Calculated properties

When GaSBr in #156 is calculated with the Wannier-Mott model (on r²SCAN's masses and permittivity), the binding energy of the exciton by the Wannier-Mott model is 0.131 eV and the radius of the exciton by the Wannier-Mott model is 12.3 Å.
When Mg$_{3}$Ga$_{3}$N$_{5}$ (magnesium gallium nitride) in #160 is calculated with the Wannier-Mott model (on r²SCAN's masses and permittivity), the binding energy of the exciton by the Wannier-Mott model is 0.070 eV and the radius of the exciton by the Wannier-Mott model is 19.5 Å.
When GaTeCl in #58 is calculated with the Wannier-Mott model (on r²SCAN's masses and permittivity), the binding energy of the exciton by the Wannier-Mott model is 0.092 eV and the radius of the exciton by the Wannier-Mott model is 13.9 Å.
When ThTeS in #160 is calculated with the Wannier-Mott model (on r²SCAN's masses and permittivity), the binding energy of the exciton by the Wannier-Mott model is 0.107 eV and the radius of the exciton by the Wannier-Mott model is 7.9 Å.
When Li$_{3}$AgPb$_{2}$Te$_{4}$ (lithium silver lead telluride) in #156 is calculated with the Wannier-Mott model (on r²SCAN's masses and permittivity), the binding energy of the exciton by the Wannier-Mott model is 0.029 eV and the radius of the exciton by the Wannier-Mott model is 24.0 Å.